Simulation summary

Calculations on trigonal Ba₃CaSi₂O₈ (#164) with DFT-r2SCAN yield a C11 of 162 GPa, a C12 of 55.0 GPa, a C13 of 46.9 GPa, a C33 of 201 GPa, a C44 of 46.9 GPa and a C14 of -12.4 GPa.

Calculations on tetragonal Zr-Ru-Pt compound ZrRuPt₂ (#123) with DFT-r2SCAN yield a CIE 1976 lightness of 79, a CIELAB red-green coordinate a* of -5, a CIE 1976 b* coordinate of -3 and a chroma C* of 6.

Calculations on orthorhombic calcium yttrium palladium silicide CaYPd₂Si₄ (#38) with DFT-r2SCAN yield an avg. Bader charge (Ca) of 1.40 e, an avg. Bader charge (Y) of 1.74 e, an avg. Bader charge (Pd) of -1.32 e and an avg. Bader charge (Si) of -0.12 e.

Calculations on orthorhombic barium mercury sulfide BaHgS₂ (#26) with r2SCAN+rVV10 yield an energy separation ΔE to the next valence band of 0.00 eV.

Calculations on orthorhombic Y-Mg-In compound Y₂Mg₂In (#65) with DFT-r2SCAN yield a magnetic moment per atom of 0.30 Bohr magnetons per atom.

Calculations on cubic osmium beryllium silicide OsBe₄Si (#216) with DFT-r2SCAN yield an interband absorption onset energy of 0.33 eV, a fraction of incident sunlight absorbed by an opaque specimen of 56 %, a daylight transmittance of a 10 nm film of 28 % and a ⟨ε2^inter⟩ (800–2500 nm) of 4.2.

Calculations on orthorhombic francium indium phosphide Fr₃InP₂ (#72) with r2SCAN+rVV10 yield a ⟨V_Bader⟩(Fr) of 44.6 Å³, a ⟨V_Bader⟩(In) of 21.1 Å³ and a ⟨V_Bader⟩(P) of 39.4 Å³.

With DFT-r2SCAN, we obtain for hexagonal magnesium hafnium tin carbide MgHf₄SnC₂ (#187) a B0 of 123 GPa.

With r2SCAN+rVV10, we obtain for C7H9Cl3GaN (P-1) an avg. Bader charge (N) of -1.41 e, an avg. Bader charge (H) of 0.07 e, an avg. Bader charge (Ga) of 1.68 e, an avg. Bader charge (C) of 0.14 e and an avg. Bader charge (Cl) of -0.62 e.

With r2SCAN+rVV10, we obtain for tetragonal S₂O₅F₂ (#114) a theoretical energy gap of 6.69 eV.

Calculations on trigonal potassium lithium cobalt chloride K₂LiCoCl₆ (#164) with r2SCAN+U+rVV10 yield an electron DOS effective mass of 6.0 m₀, an effective density of states in the conduction band at 300 K of 3.7e+20 cm⁻³, an energy offset of the second conduction band from the first of 0.22 eV, a valence-band hole effective mass of 1.7 m₀, an effective hole mass for density of states calculations of 1.7 m₀ and an effective density of states at the valence band edge at 300 K of 5.6e+19 cm⁻³.

Calculations on orthorhombic ZnAlF₅·2H₂O (#74) with DFT-r2SCAN yield a magnitude of the Al quadrupole coupling constant of 5.04 MHz, an Al NQR frequency ν_NQR (highest line) of 1.51 MHz, an O-site Vzz of -16.5 ×10²¹ V/m², a ηQ(O) of 0.51, a magnitude of the O quadrupole coupling constant of 10.2 MHz and an O NQR frequency ν_NQR (highest line) of 2.93 MHz.